DFT results

[DFT (r2SCAN)] hcp Ru, substitutional iron impurity (FeRu), 1 in 36: electronic DOS in a window of about ±0.4 eV centered on the Fermi energy = 0.771 states/eV per atom, spin polarization P close to the Fermi level = -0.26 %, total spin moment per cell = 2.039 Bohr magnetons, max. atomic spin moment m_s = 2.861 Bohr magnetons
[DFT (r2SCAN)] Y3PtAl3Ge2 (P-62m), (10-10) surface, 18.0 Å film: electronic DOS in a window of about ±0.2 eV centered on the Fermi energy = 0.336 states/eV per atom
[hybrid DFT (HSE06)] Fe3Ga2 (R-3m): theoretical band-gap energy = 0.00 eV
[DFT-LDA] Ni6Zn2Ge (P-62m), neutral oxygen interstitial (O_i), 27-atom cell, from the pure elements (remark: doubtful: it includes the strain energy of another functional's geometry): defect formation enthalpy ΔH_f = -0.43 eV
[hybrid DFT (HSE06)] Rh2O3(II), (010) slab, 7.7 Å film: EA = 5.29 eV
[hybrid DFT (HSE06)] Y2Au2Pb, film with its surfaces parallel to the (100) planes, about 8 Å thick, with Ag for the outermost Au: work function φ = 3.42 eV
[r2SCAN+D3(BJ)] SnZrNb2S8 (P3m1), neutral niobium monovacancy (VNb) (site 1 of 2), 48-atom cell: average outward breathing displacement of the defect's nearest neighbours = 0.007 Å, maximum host-atom displacement = 0.259 Å
[hybrid DFT (HSE06)] Rb2P3 (Fmmm), neutral fluorine interstitial (F_i), 30-atom cell, P-rich (remark: doubtful: it includes the strain energy of another functional's geometry): defect formation enthalpy ΔH_f = -2.96 eV
[hybrid DFT (HSE06)] Chevrel-phase SrMo6Se8: electronic DOS in a window of about ±0.4 eV centered on the Fermi energy = 0.318 states/eV per atom
[r2SCAN+rVV10] CdSn2S3 (Imm2): unit-cell edge length a = 3.993 Å, unit-cell parameter b = 16.99 Å, unit-cell edge length c = 4.426 Å
[DFT (r2SCAN)] Ti2VSn2S10 (C2/m), sheet, 2 layers: max. atomic spin moment m_s = 1.048 Bohr magnetons
[DFT (PBEsol)] Ca3YZr2N6, film with its surfaces parallel to the (010) planes, about 10 Å thick ({11-20} on the underlying hexagonal axes), with Sr for the outermost Ca: electronic DOS in a window of about ±0.2 eV centered on the Fermi energy = 0.576 states/eV per atom